Calculations on a neutral vacant Ge site in CaAu2GaGe (P4/nmm) (supercell size: 30 atoms) with HSE06 hybrid DFT yield a density of electronic states g(E) within roughly 0.4 eV on either side of the Fermi level of 0.358 states/eV per atom.
With DFT-LDA, we obtain for a Cd dopant on a Ge site in beta-molybdenum digermanide (doped with 25% cadmium) a density of electronic states g(E) within roughly 0.4 eV on either side of the Fermi level of 0.568 states/eV per atom.
With HSE06 hybrid DFT, we obtain for Sc5ZrN6 (C2/m) a density of electronic states g(E) within roughly 0.4 eV on either side of the Fermi level of 0.107 states/eV per atom.
Calculations on a Mo dopant on a Pt site (next to 5 Se and 1 Te) in ordered TiPtSe3.5Te0.5 (Pm) (1 of 4 replaced) with v2-sregTM yield a density of electronic states g(E) within roughly 0.4 eV on either side of the Fermi level of 0.456 states/eV per atom.